DFT results

## ZrBeB [P-6m2], (10-11) surface
the study of adsorption in BEEF-vdW (on RPBE's structures) results
spread of the adsorption energy of H over BEEF-vdW's ensemble: 0.09 eV
spread of the adsorption energy of CO over BEEF-vdW's ensemble: 0.20 eV
spread of the adsorption energy of H less that of CO over BEEF-vdW's ensemble: 0.21 eV